tetragonal RuMoHf2 (P4/mmm), (110) facet, 6.8 Å thick film
functional: r²SCAN+SOC
work function Φ: 4.37 eV

TiTaSi, (100) film, about 11 Å thick (on the ordered crystal's own axes), with Hf for the outermost Ti
functional: rev-vdW-DF2
work function Φ: 4.28 eV

monoclinic V2TaN (C2/m), (010) facet, 4.4 Å thick film
functional: TM
work function Φ: 4.29 eV

rhombohedral Al (R-3m), (10-11) facet, 12.2 Å thick film
functional: GGA-PBEsol
work function Φ: 4.07 eV
experiment: Al (fcc, Fm-3m): work function 4.2 eV (photoelectric)

rhombohedral TcNa2I6 (R-3), two-dimensional (2D) nanosheet, 3L
functional: DFT-LDA
work function Φ: 5.98 eV

hexagonal Ir3Ti (P63/mmc), (10-11) facet, 9.6 Å thick film
functional: HSE
work function Φ: 4.61 eV

Zr3C2 (R-3m), (11-20) surface, 6.6 Å film
functional: HSE
work function Φ: 3.03 eV

tetragonal Al2Ni2Y (I4/mmm), (100) facet, 7.9 Å thick film
functional: r²SCAN
work function Φ: 4.02 eV